At the r²SCAN+rVV10//rev-vdW-DF2 level, the reaction Ru(PhEt)* → Ru(cyclo[C(CH2CH2)CHCHCHCHCH])* + H* on Ru(10-15) precovered with 13.3 O per nm² (1.35 nm² cell, PhEt: ethylbenzene) (remark: the same calculation in rev-vdW-DF2 missed its lab check on clean surfaces' barriers; the surface itself rearranges; the search may have missed a lower arrangement of the layer; it binds differently on the clean surface) shows a transition-state destabilisation relative to the clean surface, both energies referenced to the gas (positive = less stable) of 3.44 eV. At the RPBE//rev-vdW-DF2 level, the reaction Si3H8* → SiH3SiH2* + SiH3* on Si-terminated C54-TiSi2(111) precovered with 5.9 I per nm² (1.36 nm² cell) (remark: the layer has a lower arrangement that the search missed; the layer rearranges into a higher form than its reference, and a lower one may exist; it binds differently on the clean surface) shows a transition-state destabilisation relative to the clean surface, both energies referenced to the gas (positive = less stable) of 1.70 eV. At the r²SCAN+rVV10//rev-vdW-DF2 level, the reaction N2H4* → 2 NH2* on Ir(211) precovered with 1.6 (EtCp) per nm² (1.82 nm² cell) (remark: the same calculation in rev-vdW-DF2 missed its lab check on clean surfaces' barriers; the clean surface's cell may differ in width) shows a transition-state destabilisation relative to the clean surface, both energies referenced to the gas (positive = less stable) of 0.44 eV. At the rev-vdW-DF2 level, the reaction Ni(CH2CHCH2)2* → Ni(CH2CHCH2)(CH2CHCH)* + H* on Ni/Si-terminated NiSi(111) precovered with 2.6 N(CH3)2 per nm² (1.16 nm² cell) (remark: this method missed its lab check on clean surfaces' barriers; the layer rearranges into a higher form than its reference, and a lower one may exist; it binds differently on the clean surface) shows a transition-state destabilisation relative to the clean surface, both energies referenced to the gas (positive = less stable) of 1.16 eV. According to rev-vdW-DF2, the reaction MoCp(CO)2(NO)* + O* → Mo(CO)2(NO)* + cyclo[CH(O)CHCHCHCH]* on Mo(110) precovered with 4.6 O per nm² (1.75 nm² cell) (remark: this method missed its lab check on clean surfaces' barriers; the clean surface's value is doubtful; only an estimate, as no saddle converged; the clean surface's cell may differ in width; further bonds break past the saddle) has a transition-state destabilisation relative to the clean surface, both energies referenced to the gas (positive = less stable) of -0.01 eV. At the optB88-vdW//rev-vdW-DF2 level, H loss from adsorbed CH₃CH(CH₃)OH to give CH₃CH(CH₃)O* and H* on Rh(111) after preadsorption of 1.9 C5H5 per nm² (1.57 nm² cell) (remark: the same calculation in rev-vdW-DF2 missed its lab check on clean surfaces' barriers; the clean surface's cell may differ in width) shows a transition-state destabilisation relative to the clean surface, both energies referenced to the gas (positive = less stable) of -0.12 eV. At the RPBE//rev-vdW-DF2 level, the reaction Ru(Me-amd)2(CO)2* → Ru(CH3NC(CH3)NCH2)(Me-amd)(CO)2* + H* on Al-terminated RuAl(100) precovered with 22.3 Ru per nm² (1.61 nm² cell, Me-amd: N,N'-dimethylacetamidinate) (remark: the search may have missed a lower arrangement of the layer; it binds differently on the clean surface) shows a transition-state destabilisation relative to the clean surface, both energies referenced to the gas (positive = less stable) of -4.12 eV.